formula & case & theory & remark & result \\
\hline
SiBrI adsorbed on Si-terminated Mo3Si(110) & - & rev-vdW-DF2 & some starts fell apart, so it may be short-lived & shortest bond between an Si atom of the adsorbate and an Si atom of the surface 2.37 Å; shortest adsorbate-to-substrate Si–Mo bond distance 2.46 Å; shortest adsorbate-to-substrate I–Mo bond distance 2.95 Å; r(Br–Si) within the adsorbate 2.26 Å; r(Si–I) within the adsorbate 2.64 Å \\
surface-hydroxylated m-HfO₂(1̄11) (2.3 OH_t and 2.3 OH_br per nm²) & Cl atom (bonded to Hf of the surface; accepting an H bond from O) of reacted SiMe3Cl (split into C3H9Si (on O) and Cl (on Hf)), θ = 0.76 nm⁻² & r2SCAN+rVV10 & other products may be lower & Cl–Hf bond length to the surface 2.52 Å; r(H···A) as hydrogen-bond acceptor from O–H 2.26 Å; height relative to the topmost heavy atom of the surface before adsorption 0.5 Å \\
AlH₂ adspecies on the Al termination of CuAl₂(001) (theta phase) & - & RPBE//rev-vdW-DF2 & the same calculation in rev-vdW-DF2 missed its lab check & ΔE_form with Al(s) and H₂(g) as reference states -0.11 eV \\
Cu–Ba pair (neutral atoms, isolated) & lowest-energy electronic solution found, classical scattering integral over the repulsive part of the pair potential, Ba impact on Cu at rest, energy as E_lab & scalar-relativistic r2SCAN & not checked against measurements & nuclear stopping power per unit atomic number density at 316 eV 595 eV Å²; nuclear stopping power per unit atomic number density at 948 eV 1150 eV Å²; nuclear stopping power per unit atomic number density at 3161 eV 2180 eV Å²; nuclear stopping power per unit atomic number density at 9483 eV 3470 eV Å² \\